DFT results

1. Ni2Si in Pnma, Cr migration by the vacancy mechanism, on Ni's site, paired with a vacancy of Ni, axes b < a < c: DFT (r2SCAN) Bader charge on Cr in the most stable configuration 0.82 e, μ(Cr) in the lowest-energy state 2.84 Bohr magnetons, relaxation volume in the lowest-energy state -0.5 Å^3, shortest Cr-Si distance in the lowest-energy state 2.47 Å, shortest Cr-Ni distance in the lowest-energy state 2.56 Å
2. niobium carbide in Fm$\bar{3}$m, Cr incorporated on the Nb sublattice: DFT (r2SCAN) partial charge on chromium from Bader analysis 1.38 e, atomic magnetic moment of chromium 2.38 Bohr magnetons, relaxation volume -3.1 Å^3, shortest chromium-carbon distance 2.19 Å
3. tungsten carbide in P$\bar{6}$m2, diffusion of interstitial Cr: DFT (r2SCAN) Bader charge on Cr in the most stable configuration 0.33 e, μ(Cr) in the lowest-energy state 0 Bohr magnetons, relaxation volume in the lowest-energy state 15.4 Å^3, shortest Cr-C distance in the lowest-energy state 1.88 Å, shortest Cr-W distance in the lowest-energy state 2.32 Å
4. an extra Cr atom in amorphous Si3N4, charge +3, mean over cells' lowest sites: DFT (r2SCAN) (remark: a learned potential made the glass; the guest binds to a flaw of the glass in some cells) atoms-in-molecules (AIM) charge on Cr 1.64 e, total magnetisation 3 Bohr magnetons